When molybdenum tungsten osmium telluride (MoWOsTe4) (space group P-1) is calculated with CAM-B3LYP (remark: doubtful: it includes the strain energy of another functional's geometry), the mixing enthalpy with respect to P-1 Mo2OsTe4 and P-1 W2OsTe4 is -5.075 meV/atom.